Calculated properties

| formula | space group | method | average Co-site bond length (8 nearest neighbors) [Å] |
|---|---|---|---|
| CoNiSi$_{4}$ | C2/m, monoclinic | GGA-PBE | 2.317 |
| Cr$_{3}$CoAs$_{4}$ | P2/m, monoclinic | GGA-PBEsol | 2.479 |